| formula | space group | case | theory | ⁶⁹Ga quadrupole coupling constant [MHz] | atomic spin population (Voronoi partitioning) [electrons] |
|---|---|---|---|---|---|
| beta-gallium oxide | - | Re dopant on a Ga site, charge +3, spin 1/2, on the Ga site with 6 O at a mean 2.00 Å, about Cs symmetry, nucleus: Ga with 4 O at 1.81 to 1.92 Å, 3.42 Å from the atom with the most spin, mean of 2 alike | r²SCAN on HSE06 geometries | 35.5 | 0.008 |
| wurtzite gallium nitride | P6_3mc | P–Fe complex (P_N–Fe_Ga), charge -1, spin 2, about Cs symmetry, nucleus: Ga with 4 N at 1.91 to 1.96 Å, 3.14 Å from the atom with the most spin, mean of 2 alike | r²SCAN on HSE06 geometries | -11.7 | 0.009 |